Calculated properties

Cu4Li22O13 (C2/m) | r2SCAN | shear modulus 60 GPa | Young's modulus 147 GPa
Pb2PoS (P6_3/mmc) | r2SCAN | formation energy -0.42 eV per atom